DFT results

MACE-MPA-0 (machine-learned potential) run on orthorhombic ordered Ge₀.₂₅Si₀.₇₅O₂ (space group Immm), Al-on-Si substitution (site 1 of 2), on 1 of 9 sublattice sites finished: substitution energy = 0.03 eV
PBE run on cinnabar HgTe, Zn-on-Hg substitution, on 1 of 12 sublattice sites finished: substitution energy = -0.36 eV
PBE+D3 run on tetragonal BaCu₂Se₂ (space group I4/mmm), Br-on-Se substitution, on 1 of 10 sublattice sites (remark: doubtful: it includes the strain energy of another functional's geometry) finished: substitution energy = 0.61 eV
PET-OMAD-S (machine-learned potential) run on SiGe (space group Pmma), In substituting for Si, 1 in 16 finished: substitution energy = 0.74 eV
LDA run on trigonal In₂GaAl₃N₆ (space group P3m1), Hg-on-Al substitution (site 2 of 3), on 1 of 9 sublattice sites (remark: doubtful: it includes the strain energy of another functional's geometry) finished: substitution energy = 6.10 eV
PBEsol run on rock salt CaSe, Te-on-Se substitution, on 1 of 16 sublattice sites finished: substitution energy = 0.99 eV
MACE-MPA-0+D3(BJ) (machine-learned potential) run on monoclinic CdHgZn₂Se₂S₂ (space group Pm), Li-on-Hg substitution, on 1 of 4 sublattice sites finished: substitution energy = -1.86 eV
r2SCAN+rVV10 run on tetragonal Pb₃SnSeTe₃ (space group P4/mmm), Bi-on-Pb substitution (next to 1 Se and 5 Te), on 1 of 12 sublattice sites (remark: doubtful) finished: substitution energy = 0.91 eV
PBE run on zinc-blende GaP (space group F-43m), Te substituting for P, 1 in 27 finished: substitution energy = 1.45 eV
SevenNet-l3i5 (machine-learned potential) run on rhombohedral ordered AlP₀.₇₅As₀.₂₅ (space group R3m), Ge-on-Al substitution (site 3 of 4), on 1 of 16 sublattice sites finished: substitution energy = 1.35 eV
PBEsol run on orthorhombic LaAlO₃ (space group Imma), Sn-on-Al substitution, on 1 of 8 sublattice sites finished: substitution energy = 7.16 eV
PBE run on cubic BaSnO3 (space group Pm-3m), Tl substituting for Ba, 1 in 8 (remark: doubtful: it includes the strain energy of another functional's geometry) finished: substitution energy = 6.24 eV